Calculated properties

According to DFT-PBEsol, TaNi4Al5 [P4/mmm] has a formation energy from the elements of -0.6 eV atom⁻¹.
According to DFT-r2SCAN, orthorhombic Nb6Mo5Co [No. 71] has a formation energy from the elements of -0.1 eV atom⁻¹.
At the DFT-PBEsol level, trigonal Ba3Ta2TiO9 [No. 164] shows a formation energy from the elements of -3.1 eV atom⁻¹.
According to DFT-PBEsol, tetragonal HfTaSi [No. 129] has a formation energy from the elements of -0.7 eV atom⁻¹.
According to r²SCAN+SOC, Ir5InGa4 [P4/mmm] (remark: doubtful: it includes the strain energy of another functional's geometry) has a formation energy from the elements of -0.4 eV atom⁻¹.
At the SG4 level, tetragonal Cs2NbCl4Br2 [No. 139] shows a formation energy from the elements of -1.5 eV atom⁻¹.
According to DFT-r2SCAN, tetragonal Mg4IrCu [No. 123] has a formation energy from the elements of -0.2 eV atom⁻¹.
At the DFT-PBEsol level, tetragonal HfMn4P2 [No. 136] shows a formation energy from the elements of -0.8 eV atom⁻¹.